Q: What does RPBE//rev-vdW-DF2 give for the reaction Ti(CH3)2Cp2(g) + SiHCl3(g) + 5 H2(g) → TiSi(s) + 6 C2H4(g) + 3 HCl(g) (remark: this method missed its lab check, putting depositions too far uphill)?
A: The reaction energy from total electronic energies is 1.88 eV, the Δ_rG at 200 °C, p_i = 1 bar for every gas is 0.21 eV, the Δ_rG at 300 °C, p_i = 1 bar for every gas is -0.23 eV and the Δ_rG at 400 °C, p_i = 1 bar for every gas is -0.64 eV.

Q: What does r2SCAN+rVV10//rev-vdW-DF2 give for the reaction 2 WOCl4(g) + B2H6(g) → W(s) + WO2Cl2(g) + 2 BCl3(g) + 3 H2(g) (remark: this method missed its lab check, putting depositions too far uphill)?
A: The reaction energy from total electronic energies is -0.80 eV, the Δ_rG at 200 °C, p_i = 1 bar for every gas is -2.95 eV, the Δ_rG at 300 °C, p_i = 1 bar for every gas is -3.31 eV and the Δ_rG at 400 °C, p_i = 1 bar for every gas is -3.68 eV.